RPBE on rescaled r2SCAN geometries run on cubic copper in Fm3̄m, cleavage along a (111) plane doped with Ru at Cu sites, Ru areal density 18.09 nm⁻², i.e. 1 per 2D primitive cell, uncharged cell, interlayer spacing 2.06 Å at the cut (remark: not checked against measurements; may be of another magnetic state) finished: Griffith work of fracture after relaxation (both fracture surfaces together) = 2.92 J/m2